Calculated properties

formula; space group; system; functional; remark; result
Al3GaLa; I4mm, #107; -; r²SCAN; -; "density 4.65 g/cm³; energy above competing phases -2 meV/atom; cohesive energy 3.98 eV/atom; states at Fermi level 0.50 per eV per atom"
PdCo14; P42/mnm, #136; -; r²SCAN; -; "density 9.13 g/cm³; energy above competing phases 111 meV/atom; cohesive energy 4.58 eV/atom; states at Fermi level 0.90 per eV per atom"
SrAg2Bi2; P4/nmm; (103) surface; r²SCAN+rVV10; -; surface energy 0.67 J/m²
CuY16Se15S16; P1, #1; -; r²SCAN; -; calculated band gap 0.00 eV
Bi2AsSe; R-3m, #166; -; r²SCAN+rVV10; -; "density 8.75 g/cm³; energy above competing phases 97 meV/atom; cohesive energy 2.82 eV/atom; states at Fermi level 0.48 per eV per atom"
Sn2ZnMgAs4; I-4, #82; nickel interstitial defect; r²SCAN+rVV10, against HSE06's band edges; -; "defect's donor level, below the conduction-band bottom 0.66 eV; defect's deepest level, from the nearer band edge 0.31 eV"
Zn4MgTe5; P3m1, #156; -; r²SCAN+rVV10; -; volume 29.2 Å³ per atom
Cu2AuAsTe4; I-42m; -; r²SCAN+rVV10; -; calculated band gap 0.00 eV
Mo3RbS3; P63/m, #176; -; r²SCAN; -; formation energy -0.96 eV per atom
TaAl8Sc7F48; P-1, #2; -; r²SCAN; the magnetic order is undecided; "largest atomic moment 0.87 μB; magnetisation 0.03 T; lead of parallel spins over the best other order 0.0 meV per magnetic atom"
Er4SiSe3; I4/mmm; -; r²SCAN+rVV10; 88% if the elements aren't told apart; share of the equilibrium shape on its main form of face 58 %
ZnCu2SiTe2Se2; C2, #5; chromium-on-silicon substitution; the study of a defect (r²SCAN, against HSE06's band edges); -; defect's formation energy in mid-gap, under the growth that favours it 0.91 eV
Ca2AsI; R-3m, #166; (10-17)-oriented surface; r²SCAN+rVV10; -; surface energy 0.54 J/m²
TbTlSe2; R-3m, #166; -; r²SCAN, averaged at 300 K, over all directions; -; mean hole mass 0.28 mₑ
Al2CoFe4; R-3m, #166; (11-20)-oriented surface; BEEF-vdW, on RPBE's structures; -; "adsorption energy of H by BEEF-vdW -0.53 eV; adsorption energy of N by BEEF-vdW -0.64 eV; adsorption energy of H less that of N by BEEF-vdW 0.11 eV"
BiSe2; C2/m, #12; -; HSE06; -; "calculated least direct gap 1.30 eV; calculated band gap with spin-orbit coupling 0.70 eV"